DFT results

The (101) surface of YGeS (P4/nmm) (10.3 Å film) was studied in LDA, where its vacuum work function equals 4.5 eV. Within r²SCAN, Zr replacing Pt (ZrPt) in MnP-type PtSi (1 in every 16 substituted) is found to have a ΔE_sub of 0.8 eV. Within HSE, a neutral Nb vacancy (VNb) (next to 7 Mn, 6 Nb and 1 Ru) in Nb6Mn5Ru (Immm) (24-site supercell) is found to have a near-Fermi-level density of states (DOS, window half-width ≈ 0.4 eV) of 0.316 states/eV per atom. an In3GaN2As2(010) slab (Cm) (7.7 Å thick) was studied in GGA-PBEsol, where its electron affinity equals 4.4 eV. Lu replacing Mn (LuMn) in Mn3Sn (P63/mmc) (1 in every 18 substituted) was studied in LDA (remark: doubtful: it includes the strain energy of another functional's geometry), where its ΔE_sub equals 0.7 eV. A neutral Rh antisite on the Fe site (RhFe) in Fe2RhPd (P4/mmm) (vs. pure elements, 32 atoms/cell) was studied in HSE (remark: doubtful: it includes the strain energy of another functional's geometry), where its E_form equals 0.2 eV. Within r²SCAN, TiAlCl6 (R-3) is found to have a magnetic moment per atom of 0.1 Bohr magnetons per atom. Within r²SCAN, the (100) surface of Ag3In (Pmmn) (9.4 Å film) is found to have a vacuum work function of 4.4 eV. A neutral Zr vacancy in ZrTi4N2 (R-3m) (28-atom cell) was studied in MS-B86bl, where its near-Fermi-level density of states (DOS, window half-width ≈ 0.4 eV) equals 0.798 states/eV per atom. LiNbOsSn (F-43m) was studied in rev-vdW-DF2, where its theoretical band gap Eg equals 0.3 eV. PuOCl (P4/nmm) was studied in MS1 (remark: doubtful), where its near-Fermi-level density of states (DOS, window half-width ≈ 0.2 eV) equals 2.116 states/eV per atom and its spin polarisation near the Fermi level equals 100 %. A sheet of PtSSe (P-3m1) (2 layers) was studied in r2SCAN+D3(BJ), where its IP equals 6.2 eV.